Calculated properties

PtBi2 (platinum dibismuthide) (No. 164), input structure in space group P-3m1
functional: GGA-PBEsol
electronic DOS in a window of about ±0.2 eV centered on the Fermi energy: 0.615 states/eV per atom
ΔE relative to Pa-3: 44.76 meV atom⁻¹

Ni1 Pt1 Si4 (No. 166)
functional: GGA-PBE
electronic DOS in a window of about ±0.2 eV centered on the Fermi energy: 0.336 states/eV per atom

Ta2NbSi6 (C222)
functional: r2SCAN meta-GGA
electronic DOS in a window of about ±0.2 eV centered on the Fermi energy: 0.321 states/eV per atom

gray antimony (Sb), under 6 GPa
functional: GGA-PBE
remark: doubtful
electronic DOS in a window of about ±0.2 eV centered on the Fermi energy: 0.129 states/eV per atom

Mg2Co3Ni3C2 (P-4m2)
functional: GGA-PBEsol
electronic DOS in a window of about ±0.2 eV centered on the Fermi energy: 0.587 states/eV per atom

As2 Ca1 Mn2 (No. 164), (0001) biaxial strain, ε = +2%
functional: GGA-PBEsol
remark: doubtful
electronic DOS in a window of about ±0.2 eV centered on the Fermi energy: 0.210 states/eV per atom

Co2 Ga1 Ti1 (No. 123)
functional: GGA-PBEsol
electronic DOS in a window of about ±0.2 eV centered on the Fermi energy: 0.731 states/eV per atom
mean Fermi speed: 2.573 10⁵ m/s

FeZnO2 (P4mm)
functional: rVV10
electronic DOS in a window of about ±0.2 eV centered on the Fermi energy: 0.559 states/eV per atom
mean Fermi speed: 3.321 10⁵ m/s
spin polarisation of the electronic states near the Fermi level: -58.93 %
maximum site-projected spin moment: 2.619 Bohr magnetons